DFT results

* amorphous SiO2 surface with an OH density of 4.1 nm⁻², SiH3Cl adsorbed, 1.45 nm² supercell: transition-state theory on HSE06-D3(BJ)//r2SCAN+rVV10 (remark: not checked against measurements; one patch of a glass that a learned potential made; the slab has a lower form) Arrhenius activation energy Ea,des for desorption of the intact molecule, T = 250 °C 0.53 eV, log10(k_des/s⁻¹) for molecular desorption at 150 °C 8.9, log10(k_des/s⁻¹) for molecular desorption at 250 °C 10.1, log10(k_des/s⁻¹) for molecular desorption at 350 °C 10.9, log10(k_des/s⁻¹) for molecular desorption at 450 °C 11.5
* Pca2₁ Hf0.5Zr0.5O2 with 3.12% Ca on cation sites, compensated by vacancies on 1.56% of O sites, single-domain (001) epitaxial film at 0% in-plane biaxial strain, single Zr16Hf15CaO63 SQS, 1 ∥ long axis, 3 ∥ polarization defined relative to the fluorite phase: PBEsol (remark: not checked against measurements) elastic constant C11 363 GPa, elastic constant C22 373 GPa, elastic constant C33 370 GPa, elastic constant C23 127 GPa, elastic constant C13 117 GPa, elastic constant C12 147 GPa
* low-density a-InGaZnO4 (ρ = 4.75 g/cm³), Zn atom (bonded to 4 O; 2.88 Å from the defect) at interstitial H (charge +1; as a hydroxyl; nearest metals Ga at 2.4 Å, Ga at 2.6 Å, Zn at 2.7 Å, Zn at 2.9 Å and In at 3.2 Å): LAK on r2SCAN geometries (remark: such values missed their lab check; a learned potential made the glass) nuclear quadrupole coupling constant C_Q of ⁶⁷Zn -26.0 MHz
* amorphous In-Ga-Zn oxide (In:Ga:Zn = 1:3:2), 12 O atoms (those within 4 Å of the defect) at an O vacancy holding one H (charge +1; as H on metal; the missing O was bonded to 3 Ga; nearest metals Ga at 1.7 Å, Ga at 2.0 Å, Ga at 2.2 Å, Ga at 3.5 Å and Ga at 3.5 Å): r2SCAN (remark: not checked against measurements; a learned potential made the glass; without the cell's charged background, about 0.2 eV higher per unit of positive charge) site-averaged initial-state O 1s CLBE shift relative to the same sites without the defect 0.27 eV
* ordinary Hf–O bond in the vicinity of the interface of amorphous HfO2 on amorphous InGa3Zn2O8, 3.0 Å into the amorphous HfO2 from interface 1, total charge 0, reaction: Hf-O + H2O → Hf-OH + H-O: RPBE (remark: one path at one site in one model; a route with other bond changes is lower; may include a change elsewhere in the stack; not checked against measurements) saddle-point energy relative to the neutral site and H2O at infinite separation 2.49 eV
* HfO2 in the polar orthorhombic Pca2_1 structure with Y replacing 6.25% and Sc replacing 6.25% of the cations, charge-balanced by vacancies on 3.12% of the O sites, zero stress, one Hf28Y2Sc2O62 special quasirandom structure (SQS): HSE06 (remark: not checked against measurements) direction-averaged optical permittivity 4.31
* initially clean anatase TiO2(101) after adsorption of 1.7 HCl/nm², reaction HCl(g) → HCl(surface, split or whole), 1.16 nm² surface cell: r2SCAN+rVV10 (remark: not checked against measurements) mean reaction energy between zero coverage and this coverage -1.19 eV, mean energy change of the reaction on going from 0.9 nm⁻² to this coverage -1.30 eV
* gas-phase dissociative ionization e⁻ + Ir(EtCp)(cod) → Ir(EtCp)⁺ + cod + 2 e⁻, cod: 1,5-cyclooctadiene: ωB97M-V//ωB97X-D3(BJ) (remark: not checked against measurements) minimum energy thermochemically required for the reaction at 0 K 11.39 eV
* hafnon (hafnium orthosilicate), hydrogen in an interstitial position, M_tot = 1 μ_B at q = 0, M_tot = 0 μ_B at q = -1: r2SCAN + one-dimensional multiphonon theory with HSE06 coupling (remark: one charge is never the lowest (negative U); one vibration describes it poorly; other routes probably dominate; such values missed their lab check badly, and real capture can be far faster) direct non-radiative multiphonon capture cross-section for holes at 300 K, defect initially in charge state -1 7.3e-15 cm²
* amorphous ternary In-Ga-O oxide, In:Ga = 3:1 by atom count: HSE06 (remark: a learned potential made the glass) VBM projected onto In, as a share of the total 5 %, VBM projected onto Ga, as a share of the total 1 %, VBM projected onto O, as a share of the total 94 %
* Al8Mo3 in C2/m, No. 12, interstitial aluminum, cell_angle_beta 101: r2SCAN (remark: not checked against measurements; the path runs obliquely to this direction) migration volume along c 1.2 Å3, effective attempt frequency from the Vineyard formula, c direction 3.2 THz, unstable-mode frequency (magnitude) at the saddle point for diffusion along [001] 3.5 THz
* wurtzite AlN with Ca on 8.33% of the cation sites and Si on 8.33% of the cation sites, (0001) film at +3% biaxial strain, one quasi-random Al40Ca4Si4N48 cell: r2SCAN+rVV10 (remark: not checked against measurements) unit-cell dimension a 3.235 angstrom, unit-cell dimension along the c axis 4.926 angstrom
* the gas-phase dissociative electron attachment e⁻ + SnCl3(NiPr2) → SnCl2(NiPr2)⁻ + Cl: PBE0-D3(BJ)//ωB97X-D3(BJ) (remark: not checked against measurements) minimum energy thermochemically required for the reaction at 0 K 0.29 eV
* diamond-cubic Ge in Fd-3m, Y on Ge's site: HSE06 (remark: an unsure finite-size correction; not converged with the cell's size; spin-orbit coupling matters here, and is left out; may be too deep; this method missed its lab check) (0/1−) level relative to the valence band maximum 0.07 eV, (0/1−) level's depth below the conduction band minimum 0.69 eV
* scandium trialuminide in Pm-3m, No. 221, unsupported (100) film with a thickness of 0.61 nm, made, 3-atomic-layer slab, Al termination on both surfaces, ordered F overlayer adsorbed on the upper one at a coverage of 6 atoms/nm², 300 K, current ∥ [011]: PBEsol on rescaled r2SCAN geometries (remark: not checked against measurements) ballistic Landauer conductance per width 5.07 G₀/nm, area-normalized ballistic conductance 0.644 ×10¹⁵ S/m², ballistic conductance per area normalized to the bulk value 1.12, σ/σ_bulk in the constant relaxation time approximation with τ = τ_bulk 0.882, ballistic conductance ratio G/G_clean (same crystallographic direction) 0.911
* [RuO3(OH)2]²⁻ dissolved in water, trigonal bipyramidal, triplet: ωB97M-V/SMD//B3LYP-D4 with 12 explicit outer waters average total IAO charge on the outer-sphere water molecules -0.64 e